Simulation summary

PBEsol ΔSCF on r2SCAN+rVV10 geometries predicts that a C atom (in a molecule with no bond to the surface; bonded to 2 C and S) of intact adsorbed PhSH on amorphous SiO2 with 4.1 OH per nm² (coverage 0.69 per nm²) (remark: its lab check passed, but had no case like this; one small patch, and a learned potential made the glass; the surface is metastable, as it has a lower form) has a core-level C 1s binding energy (from the vacuum level of the adsorbate-free surface, calibrated to one measured line) of 290.64 eV.

DD-PBE0 gives interstitial hydrogen in amorphous indium gallium zinc oxide (In:Ga:Zn = 2:1:3) (simulation cell of 162 atoms, sample ID 1, Fermi level at the conduction band bottom, energies vs. ½H2) (remark: a learned potential made the glass; not checked against measurements; includes a lasting rearrangement of the glass) a formation energy at the most stable site (charge -1, as a hydroxyl beside two trapped electrons) of 0.11 eV.

rev-vdW-DF2 predicts that Si in place of one Ta atom 4.6 Å below the Ta(110) surface has a height of Si above the clean surface's top atoms of -4.59 Å, a displacement of Si from the lattice site of 0.02 Å, a distance from Si to the nearest Ta of 2.83 Å, a Bader charge of Si of -0.92 e and a largest displacement of a host atom of 0.07 Å.

optB88-vdW on rev-vdW-DF2 geometries gives an ordered monolayer of the amine C6H7N (R-NH2 → RNH2*, R = phenyl) on unmodified copper (111) (coverage 5.21 molecules nm⁻², 2 per surface cell) (remark: this kind of calculation missed its lab check; such changes were mostly too negative; noisy by about 0.05 eV; not every molecule is bonded to the surface) a change in work function on coating of -1.08 eV.

LDA predicts that vacancy-compensated Gd-doped ZrO2 in the antipolar Pbca structure, 6.25% Gd on cation sites, 1.56% V_O on O sites (εxx = εyy = -2% referred to the polar phase's (001) plane, this phase's own lowest-energy orientation, one SQS realization, Zr30Gd2O63) (remark: not checked against measurements; 4f levels left out) has a calculated band gap (counting any defect levels) of 3.41 eV.

HSE06 predicts that O vacancy with added F near the amorphous HfO2/amorphous InGaZnO4 interface (1.0 Å deep in a-InGaZnO4, measured from interface 1) (remark: one site in one model) has a net spin moment (charge state +1) of 0.00 μB, a length of the F atom's shortest bond, to In (charge state +1) of 2.106 Å and an intrinsic atomic orbital (IAO) charge of the F atom (charge state +1) of -0.62 e.

r²SCAN gives wurtzite GaN alloyed with La at 8.33% of the cation sites ((0001) film, in-plane biaxial strain -3%, a single quasi-random Ga44La4N48 configuration) (remark: not checked against measurements) a longitudinal sound speed along c at open circuit of 7.67 km/s.

HSE06 (partly with r2SCAN force constants) + T-matrix and Boltzmann transport gives substitutional Ta on the C site (TaC) in β-SiC (charge state +3, Ta relaxed off-center, resembling an interstitial–vacancy pair, free-carrier scattering neglected) (remark: the same calculation in r2SCAN missed its lab check on dopants that give free carriers; the defect's scattering is probably a little low; may not be converged in the phonon mesh) a lattice thermal conductivity at 300 K (1e17 defects/cm³) of 532 W/(m K), a lattice thermal conductivity at 300 K (1e18 defects/cm³) of 478 W/(m K), a lattice thermal conductivity at 300 K (1e19 defects/cm³) of 311 W/(m K) and a lattice thermal conductivity at 300 K (1e20 defects/cm³) of 115 W/(m K).

transition-state theory on rev-vdW-DF2//r2SCAN+rVV10 predicts that the reaction [C5HF6O2]* + Ru(tmm)(CO)3 → [C5HF6O2]Ru(tmm)(CO)2* + CO (Ru(tmm)(CO)3 = tricarbonyl(trimethylenemethane)ruthenium) at a full inhibitor layer of hexafluoroacetylacetone (enol) (bound by Hhfac + NH2* → C5HO2F6* + NH3; 1.7 per nm²), less one molecule per cell, on amorphous Si3N4 with 4.3 NH2 and 4.3 NH per nm² (1.16 nm² cell, gas at 10 Pa) (remark: not checked against measurements; its edge-sharing tetrahedra may be unusually reactive; one patch of a glass that a learned potential made; the slab has a lower form; with estimated vibrations) has a log10 of the rate constant of the reaction from the adsorbed state in s⁻¹ (250 °C) of -5.6.

scalar-relativistic r2SCAN gives an isolated neutral Ar–Xe atom pair (lowest electronic state found, positive when Xe carries the partial positive charge) a dipole moment (0.25 Å apart) of 2.17 D, a dipole moment (0.3 Å apart) of 1.00 D, a dipole moment (0.35 Å apart) of -4.32 D, a dipole moment (0.4 Å apart) of -4.58 D, a dipole moment (0.45 Å apart) of -4.87 D and a dipole moment (0.5 Å apart) of -4.37 D.

r2SCAN with semicore states predicts that an O atom (bonded to 1 In and 2 Ga at 1.85 to 2.13 Å) in In-Ga-Zn oxide (amorphous, 1:2:1 metal atomic ratio) (non-defective cell, melt-quench realization 3) (remark: such values missed their lab check; a learned potential made the glass) has a quadrupole coupling C_Q of ¹⁷O of 4.38 MHz.

HSE06 + transition-state theory with r2SCAN prefactors gives vacant O site in amorphous Ga–Zn oxide (Ga:Zn = 1:1) (S3 (162-atom structural model)) (remark: a learned potential made the glass; not checked against measurements) a log10 of the defect's diffusivity in cm²/s (at 100 °C, Fermi level at the conduction band minimum, with trapping at charge 0) of -25.5, a log10 of the defect's diffusivity in cm²/s (at 200 °C, Fermi level at the conduction band minimum, with trapping at charge 0) of -19.9, a log10 of the defect's diffusivity in cm²/s (at 300 °C, Fermi level at the conduction band minimum, with trapping at charge 0) of -16.2 and a log10 of the defect's diffusivity in cm²/s (at 400 °C, Fermi level at the conduction band minimum, with trapping at charge 0) of -13.7.

transition-state theory on r2SCAN+rVV10 gives one Xe atom in organosilica glass (SiCOH) with equimolar CH3 and Si (model composition Si22C22O33H66) (at the bottleneck in one periodic cell, closest contact 2.77 Å between Xe of the gas and H of the glass, opening centred 1.92 Å from the nearest atom of the undisturbed structure) (remark: not checked against measurements; the glass is a bond-switching model; uncertain by an order of magnitude or more; a real film may be far more permeable) a log10 of the permeability in mol/(m s Pa) (that cell's, dilute gas, 25 °C) of -30.7, a log10 of the permeability in mol/(m s Pa) (that cell's, dilute gas, 200 °C) of -24.6 and a log10 of the permeability in mol/(m s Pa) (that cell's, dilute gas, 400 °C) of -21.4.

r2SCAN+rVV10 gives wurtzite AlN with substitutional Hf (2.08% of cations) and substitutional C (2.08% of anions) (stress-free, Al47HfCN47 SQS supercell, one configuration) a volume per cation site of 20.95 Å³, a c/a ratio of 1.591 and a mean internal parameter u of 0.3840.

r2SCAN+rVV10 predicts that a free-standing (110) slab of polar orthorhombic (Pca21) HfO2 with 8 cation layers (polar c axis, 3 O adsorbed as peroxide per 36 Å² cell on each surface) (remark: not checked against measurements) has a polar displacement in the film's middle as a share of the bulk's (along the bulk's direction) of 94 %, a polar displacement of the cations relative to the anions in the film's middle (in-plane magnitude) of 0.271 Å and a polar displacement of the cations relative to the anions in the film's middle (out-of-plane magnitude) of 0.002 Å.

HSE06 on r2SCAN geometries gives an O atom (bonded to 2 In, 1 Ga and 1 Zn; 3.36 Å from the defect) at an O vacancy holding one H (charge -1; as H on metal; the missing O was bonded to 3 In and 1 Ga; nearest metals Ga at 2.0 Å, Ga at 2.2 Å, In at 2.3 Å, In at 2.3 Å and In at 2.9 Å) in glassy InGaZnO4 (remark: such values missed their lab check; a learned potential made the glass; metals trap two of the electrons, and in HSE06 such forms are almost never as stable as charge +1; includes a lasting rearrangement of the glass) a quadrupole coupling C_Q of ¹⁷O of 2.57 MHz.

harmonic transition-state theory on rev-vdW-DF2 gives the reaction Al(C2H5)Cl2* → Al(C2H5)Cl* + Cl* on Al/Rh-terminated RhAl(110) (remark: this method missed its lab check on barriers) a log10 of the forward rate constant in s⁻¹ (200 °C) of 11.5, a log10 of the forward rate constant in s⁻¹ (300 °C) of 11.7, a log10 of the forward rate constant in s⁻¹ (400 °C) of 11.9, a log10 of the backward rate constant in s⁻¹ (300 °C, per site at unit coverages) of 11.4 and a log10 of the reaction probability per collision from the gas (300 °C) of 0.0.

TASK on r2SCAN geometries predicts that hexagonal SiC (4H, P6₃mc) with 1.3×10²¹ As atoms/cm³ occupying 2.78% of the C positions (neutral impurity under periodic boundary conditions, hexagonal-layer site surrounded by 4 Si, site-symmetry group 3m, cell held at the undoped r2SCAN lattice, without spin-orbit coupling) (remark: not checked against measurements; another form is close in energy, and other methods may prefer it) has a band velocity relative to the undoped band's (corrected for the array's band folding, at the Fermi surface) of 0.99, a spectral weight kept by the unfolded band (at the Fermi surface) of 83 %, a share of the band on As (at the Fermi surface) of 2.8 % and a share of the band on the replaced atom before doping (at the Fermi surface) of 0.7 %.

HSE06+rVV10 on r2SCAN+rVV10 geometries gives Li (single atom) / free-standing pristine 1L 1H-MoSe2 (adsorption site, 81-atom periodic sheet) (remark: the spin state depends on the k-mesh) a highest filled level relative to the vacuum (on the atom's side) of -3.87 eV and a lowest empty level relative to the vacuum (on the atom's side) of -3.49 eV.

ωB97M-V//ωB97X-D3(BJ) predicts that the reactant complex of the gas-phase abstraction Rh(acac)(cod) + H → Rh(cyclo[CH2CH2CHCHCH2CHCHCH])(acac) + H2 (doublet; acac: acetylacetonate, cod: 1,5-cyclooctadiene) (remark: not checked against measurements) has an enthalpy at 298 K relative to the separated reactants of -106.1 kJ/mol.

r2SCAN with HSE06 band edges predicts that interstitial Ti in C in Fd-3m (in the growth that favours it most, with chemical potentials relative to the elements of -2.09 eV for Ti) (remark: a lower state may be missing; not converged with the cell's size; not checked against measurements) has a formation energy with Fermi level at valence band top (charge +1) of 18.02 eV, a formation energy with Fermi level at valence band top (charge 0) of 19.19 eV, a formation energy with Fermi level at valence band top (charge -1) of 23.16 eV and a formation energy with Fermi level in mid gap of 19.19 eV.

r2SCAN+rVV10//rev-vdW-DF2 gives the reaction CCC* → C2* + C* on Al/Ni-terminated NiAl(110) (remark: the same calculation in rev-vdW-DF2 missed its lab check) an activation barrier from the adsorbed reactant of 1.11 eV.

B2GP-PLYP-D3(BJ)//ωB97X-D3(BJ) gives the gas-phase ion-pair formation e⁻ + SnMeI2 → SnMeI⁺ + I⁻ + e⁻ (remark: not checked against measurements) a thermochemical threshold energy at 0 K of 6.75 eV.

r2SCAN-D4//ωB97X-D3(BJ) predicts that gaseous IrOCl4 (name: tetrachlorooxoiridium) (remark: not checked against measurements) has an adiabatic ionization energy (the cation is rearranged) of 10.37 eV, a vertical electron affinity of 3.73 eV, an adiabatic electron affinity of 4.33 eV and an anion vertical detachment energy of 4.57 eV.

r2SCAN+rVV10 gives the reaction P-O + NH3 → P-NH2 + H-O of one molecule with one P-O bond in amorphous phosphosilicate with a 1:8 phosphorus-to-silicon atom ratio (represented by Si32P4O74) (single typical bond, r = 1.55 Å, nearest neighbors 4 O for the attacked P and 1 P + 1 Si for the leaving O, θ = 147° at that O, molecule alongside but not yet reacted) (remark: the glass is a bond-switching model) a Bader charge of the attacked P of 3.76 e, a Bader charge of the leaving O of -1.60 e, a Bader charge of the molecule's N of -1.23 e and a Bader charge of the transferred H of 0.44 e.

optB88-vdW//rev-vdW-DF2 gives the surface reaction NCCN_ads → CCN_ads + N_ads on single-crystal Rh(211) (remark: not checked against measurements) a reaction energy (each species adsorbed separately) of -0.80 eV.

r2SCAN + transition-state theory with a kT/h prefactor gives a near-interface Ge dangling bond with three Ge back-bonds at GeO2/Ge(001) (1.5 Å into the Ge from interface 2, total charge 0, reaction: Ge-H → bare Ge + H in a nearby bond) (remark: one path at one site in one model; not checked against measurements) a log10 of the zero-point-corrected forward rate per second (at 125 °C) of -11.0, a log10 of the zero-point-corrected forward rate per second (at 400 °C) of -1.0, a log10 of the zero-point-corrected reverse rate per second (at 125 °C) of 5.3 and a log10 of the zero-point-corrected reverse rate per second (at 400 °C) of 8.6.

r2SCAN+rVV10 predicts that tetrakis(dimethylamido)hafnium adsorbed on a-Si2N2O with mixed termination (1.7 NH2 + 3.4 OH + 3.4 NH per nm²) (supercell area of 1.18 nm²) (remark: crowded by its periodic images; one patch of a glass that a learned potential made; the adsorbed molecule has a nearly broken bond; the slab has a lower form) has a change in the cell's dipole moment on adsorption (positive if its positive end points outward) of 0.22 e Å, a zero-point correction to the adsorption energy of 0.22 eV and a harmonic entropy of adsorption (250 °C, 1 bar) of -316 J/(mol K).

r2SCAN+rVV10 predicts that substitutional defect Os_Pt in an unsupported 1T-PtSe2 sheet one monolayer thick (remark: a lower bound, as the guest's own compounds aren't counted; not checked against measurements) has a formation energy when neutral (Pt-rich, with Os from hcp Os) of 1.86 eV and a formation energy when neutral (Se-rich, with Os from hcp Os) of 0.80 eV.

r2SCAN with HSE06 band edges gives interstitial Ag (Ag_i) in wurtzite AlN (at the chemical-potential limit giving the lowest formation energy, Δμ(Ag) = 0 eV (elemental reference)) (remark: a lower state may be missing; not checked against measurements) a formation energy with Fermi level at valence band top (charge +1) of 4.96 eV, a formation energy with Fermi level at valence band top (charge -1) of 14.89 eV, a formation energy with Fermi level at valence band top (charge -2) of 20.93 eV, a formation energy with Fermi level at valence band top (charge -3) of 27.09 eV and a formation energy with Fermi level in mid gap of 7.76 eV.

CCSD(T)//ωB97X-D3(BJ) gives the reaction of SiCl(CH3)3 with CH3OH to form Si(CH3)3(OCH3) and HCl in the gas phase a reaction enthalpy at 298 K of 2.2 kJ/mol.

ωB97M-V/C-PCM//B3LYP-D4 gives the aqueous cleavage of the Si-O bond of Si(OSiH3)F2-OSiH3 (a cluster model of SiO2) by HF (6 further explicit waters, etchant at 1 mol/L, associative path) (remark: this method missed its lab check) a Gibbs energy of the third intermediate relative to the separated reactants (adduct, 25 °C) of 37.3 kJ/mol, a Gibbs energy of the fourth transition state relative to the separated reactants (Si-O breaks, 25 °C) of 49.1 kJ/mol and a Gibbs energy of the product complex relative to the separated reactants (25 °C) of 38.9 kJ/mol.